Ir (fcc) sigma-7 (321)[1̄11] symmetric tilt grain boundary with B solute, most energetically favourable site, 1 impurity atom per 0.83 nm² / r2SCAN meta-GGA / shortest B-Ir distance from the solute 2.16 Å / Bader charge of the B solute 0.28 e / Voronoi volume of the B solute 10.3 Å³